Simulation summary

r²SCAN+U gives Pb<sub>5</sub>HfTi<sub>4</sub>O<sub>15</sub> (Cm, No. 8) (remark: the crystal is unstable) an energy to give off O2 of 4.91 eV per molecule. r2SCAN meta-GGA gives a neutral Fe vacancy in Fe6Ga2Al (C2/m) (Fe-rich) a formation energy of 1.33 eV.